Calculations on BiBr$_2$F in Immm with r2SCAN+rVV10 yield a 2p-projected electron count per F site in the occupied bands of 5.6 and a fluorine 2p band centre (filled states only, valence band top at zero) of -3.77 eV.